Computed values

We ran SevenNet-0 (machine-learned potential) on ordered ScIn$_{0.5}$Ga$_{0.5}$O$_{3}$ [P1, No. 1] (P1 order with 57% unlike pairs) (remark: doubtful: the cells may differ in a second way, such as a distortion that only some of them made, so their differences needn't come from the stated change) and found that its energy relative to the Cm ordering with 29% unlike pairs is -12.90 meV/atom.